{"compound": "cubic BAs(110)/cubic RuSi(110) interface", "method": "r2SCAN+rVV10", "interfacial work of separation [J m⁻²]": 2.47, "d_min (film–substrate) [angstrom]": 1.99, "interface dipole [eV]": -0.556}
{"compound": "I4/mmm Mn2Au(001) on Im-3m W(110), fit 3", "method": "r2SCAN+rVV10", "interfacial work of separation [J m⁻²]": 4.19, "d_min (film–substrate) [angstrom]": 2.45, "V_CPD [eV]": -1.06}
{"compound": "Fdd2 PdF4(010) on P2/c InNbO4(010)", "method": "r2SCAN+rVV10", "interfacial work of separation [J m⁻²]": 0.676, "d_min (film–substrate) [angstrom]": 2.28, "interface dipole [eV]": 3.07}
{"compound": "Ni(111) on Si-ended La2SiO5(010) (X1 oxyorthosilicate structure)", "method": "r2SCAN+rVV10", "remark": "this method failed a lab check: a work of adhesion's change between two substrates", "interfacial work of separation [J m⁻²]": 1.09, "work of adhesion (lesser of the work of separation and twice the metal surface energy) [J m⁻²]": 1.09, "contact angle [deg]": 124}
{"compound": "fcc Cu(111)/orthorhombic NiSi(001) interface, coincidence cell 3", "method": "r2SCAN+rVV10", "interfacial work of separation [J m⁻²]": 3.04, "d_min (film–substrate) [angstrom]": 2.21, "V_CPD [eV]": 0.270}
{"compound": "γ′-Cu3Al(001)/orthorhombic Cu3Ge(001) interface", "method": "r2SCAN+rVV10", "interfacial work of separation [J m⁻²]": 3.03, "d_min (film–substrate) [angstrom]": 2.54, "V_CPD [eV]": 0.322}
{"compound": "hexagonal Ti3Se4(10-10)/cubic RuAl(110) interface", "method": "r2SCAN+rVV10", "interfacial work of separation [J m⁻²]": 1.85, "d_min (film–substrate) [angstrom]": 2.29, "V_CPD [eV]": -1.16}
{"compound": "cubic Ca(111)/hexagonal ZnO(10-10) interface, coincidence cell 4", "method": "r2SCAN+rVV10", "remark": "this method failed a lab check: work of separation", "interfacial work of separation [J m⁻²]": 2.04}
{"compound": "orthorhombic Ag3PS4(010)/fluorite-type HgF2(111) interface", "method": "r2SCAN+rVV10", "interfacial work of separation [J m⁻²]": 0.695, "d_min (film–substrate) [angstrom]": 2.46, "interface dipole [eV]": -0.780}
{"compound": "P-4m2 InGaSb2(100) [zincblende (110)] on P63mc BeO(10-10)", "method": "r2SCAN+rVV10", "interfacial work of separation [J m⁻²]": 0.499, "d_min (film–substrate) [angstrom]": 2.42, "interface dipole [eV]": 0.253}
{"compound": "rhombohedral TlSbTe2(11-20)/tetragonal ZnF2(100) interface", "method": "r2SCAN+rVV10", "interfacial work of separation [J m⁻²]": 0.616, "d_min (film–substrate) [angstrom]": 2.66, "interface dipole [eV]": -1.51}
{"compound": "monoclinic Ni3Sn4(001)/cubic PbTiO3(100) interface", "method": "r2SCAN+rVV10", "remark": "this method failed a lab check: work of separation", "interfacial work of separation [J m⁻²]": 1.25}
{"compound": "fcc Au(111)/cubic LaP(100) interface, coincidence cell 2", "method": "r2SCAN+rVV10", "remark": "this method failed a lab check: work of separation", "interfacial work of separation [J m⁻²]": 1.57}
{"compound": "cubic LaTe(100)/fcc Cu(111) interface, coincidence cell 4", "method": "r2SCAN+rVV10", "interfacial work of separation [J m⁻²]": 1.66, "d_min (film–substrate) [angstrom]": 2.72, "V_CPD [eV]": -1.79}
{"compound": "TaN(10-10) (P-62m)/hexagonal Ru(10-10) interface", "method": "r2SCAN+rVV10", "interfacial work of separation [J m⁻²]": 4.59, "d_min (film–substrate) [angstrom]": 2.14}
{"compound": "monoclinic As2Te3(001)/orthorhombic Bi2TeO6(010) interface", "method": "r2SCAN+rVV10", "interfacial work of separation [J m⁻²]": 0.700, "d_min (film–substrate) [angstrom]": 1.79, "interface dipole [eV]": -0.693}
{"compound": "tetragonal HfO2(100)/cubic Bi4Si3O12(110) interface", "method": "r2SCAN+rVV10", "interfacial work of separation [J m⁻²]": 1.43, "d_min (film–substrate) [angstrom]": 2.06, "interface dipole [eV]": -0.219}
{"compound": "P4/mmm FePt(001) on I41/a SrWO4(001)", "method": "r2SCAN+rVV10", "remark": "this method failed a lab check: work of separation", "interfacial work of separation [J m⁻²]": 1.22}
{"compound": "fcc Au(110)/orthorhombic Si2N2O(110) interface, coincidence cell 3", "method": "r2SCAN+rVV10", "remark": "this method failed a lab check: work of separation", "interfacial work of separation [J m⁻²]": 1.30}
{"compound": "rhombohedral RbTmS2(0001)/fluorite CaF2(111) interface", "method": "r2SCAN+rVV10", "interfacial work of separation [J m⁻²]": 0.166, "d_min (film–substrate) [angstrom]": 3.32, "interface dipole [eV]": -0.138}
{"compound": "hexagonal Sr(0001)/rhombohedral Bi4Te3(10-14) interface", "method": "r2SCAN+rVV10", "remark": "this method failed a lab check: work of separation", "interfacial work of separation [J m⁻²]": 1.84}
{"compound": "delafossite PtCoO2(0001)/trigonal Ge2Sb2Te5(0001) interface", "method": "r2SCAN+rVV10", "remark": "this method failed a lab check: work of separation", "interfacial work of separation [J m⁻²]": 2.84}
{"compound": "cubic Fe(111)/hexagonal Zn(0001) interface", "method": "r2SCAN+rVV10", "interfacial work of separation [J m⁻²]": 3.20, "d_min (film–substrate) [angstrom]": 2.46, "V_CPD [eV]": -0.436}
{"compound": "CsCl-type YbIn(110)/fcc Cu(100) interface, coincidence cell 4", "method": "r2SCAN+rVV10", "interfacial work of separation [J m⁻²]": 2.49, "d_min (film–substrate) [angstrom]": 2.64, "V_CPD [eV]": -1.00}